| compound | space group | theory | remark | formation energy [eV/atom] | experiment |
|---|---|---|---|---|---|
| NbO2 | P63/mmc | optB86b-vdW | doubtful: it includes the strain energy of another functional's geometry | -2.47 | NbO2 (I41/a): formation enthalpy = -795 kJ/mol (298 K) |